[mBEEF] orthorhombic Mn₂RhB₂ (Cmmm, #65): mean density of states in a window of roughly ±0.2 eV centred on EF = 0.375 states/eV per atom, spin polarization near the Fermi level = 25.11 %, maximum local spin moment = 3.172 Bohr magnetons
[WC] Hf2GaN (P63/mmc), +1% uniaxial strain along [1-100]: mean density of states in a window of roughly ±0.2 eV centred on EF = 0.302 states/eV per atom
[DFT-LDA] cubic HfTaF₆ (Fm3̄m, #225) (remark: doubtful: a missing or small moment may come from starting with too little spin, or none): mean density of states in a window of roughly ±0.2 eV centred on EF = 0.893 states/eV per atom
[HSE06+D3(BJ)] trigonal TiPtSe₄ (P3̄m1, #164): mean density of states in a window of roughly ±0.2 eV centred on EF = 0.155 states/eV per atom
[DFT (r2SCAN)] orthorhombic Sc₂Ni₂Ge (Immm, #71): mean density of states in a window of roughly ±0.2 eV centred on EF = 0.694 states/eV per atom
[DFT (r2SCAN)] Ni3Zn3Si (R-3m) (remark: doubtful): mean density of states in a window of roughly ±0.2 eV centred on EF = 0.472 states/eV per atom
[TM] cubic RuPt (Pm3̄m, #221): mean density of states in a window of roughly ±0.2 eV centred on EF = 1.380 states/eV per atom, Fermi-surface average of vF = 4.121 10⁵ m/s
[hybrid DFT (HSE06)] trigonal YAu₂As₂ (P3̄m1, #164): mean density of states in a window of roughly ±0.2 eV centred on EF = 0.243 states/eV per atom
[hybrid DFT (HSE06)] tetragonal Y₂ZrAs₃ (I4/mmm, #139): mean density of states in a window of roughly ±0.2 eV centred on EF = 0.245 states/eV per atom, arithmetic mean of the Voigt and Reuss shear moduli = 64.51 GPa, Young's modulus E in the Hill approximation = 158.0 GPa, second-order elastic constant C11 = 175.3 GPa, second-order elastic constant C12 = 84.49 GPa, second-order elastic constant C13 = 27.12 GPa
[DFT (r2SCAN)] tetragonal NbWCN (I4₁md, #109): mean density of states in a window of roughly ±0.2 eV centred on EF = 0.463 states/eV per atom
[HISS] orthorhombic PtRhCu₂ (Cmmm, #65): mean density of states in a window of roughly ±0.2 eV centred on EF = 0.614 states/eV per atom, Fermi-surface average of vF = 5.174 10⁵ m/s
[PBEsol+D3(BJ)] cubic InSnSb (F4̄3m, #216), constrained to the InSnBi lattice: mean density of states in a window of roughly ±0.2 eV centred on EF = 0.437 states/eV per atom, Fermi-surface average of vF = 6.781 10⁵ m/s
[DFT (r2SCAN)] trigonal TaWNb₂C₄ (P3m1, #156): mean density of states in a window of roughly ±0.2 eV centred on EF = 0.626 states/eV per atom
[DFT-LDA] TaNb3 (P2/m): mean density of states in a window of roughly ±0.2 eV centred on EF = 1.445 states/eV per atom, Fermi-surface average of vF = 4.284 10⁵ m/s
[DFT (r2SCAN)] tetragonal BaLa₂O₂ (I4/mmm, #139): mean density of states in a window of roughly ±0.2 eV centred on EF = 0.881 states/eV per atom
[r²SCAN+rVV10] orthorhombic WCo (Pmma, #51): mean density of states in a window of roughly ±0.2 eV centred on EF = 0.810 states/eV per atom, Fermi-surface average of vF = 4.033 10⁵ m/s